First-principles data

Formula  Symmetry  System  Method  Remark  Result
NiPtCo2Fe2  P-3m1  -  r²SCAN  -  density of states N(E) averaged over approximately EF ± 0.2 eV 0.512 states/eV per atom; spin polarization P close to the Fermi level -49.54 %; largest local spin magnetic moment μ_spin 3.135 μ_B
Pt3Al  I4/mcm  Fe substituting for Al, 1 in 8  PET-OMat-S (machine-learned potential)  -  substitution energy E_sub 2.27 eV
CaZnAsCl  -  S substituting for Cl in a sheet, 1 in 8  PBEsol  doubtful: the moment doesn't fit the electron count, so bands are partly filled on this k-mesh  theoretical widest DOS gap near the Fermi level EF 0.874 eV; theoretical energy gap between occupied and unoccupied states 0.000 eV
CaLa6Te8  I4/mmm  neutral H interstitial, 30-atom cell, from the pure elements  PET-OMat-S (machine-learned potential)  -  ΔEf -0.01 eV